Simulation summary

Hf3AuCu2Zn3 in P31m by r2SCAN+D3(BJ) → electronic DOS in a window of about ±0.4 eV centered on the Fermi energy 0.530 states/eV per atom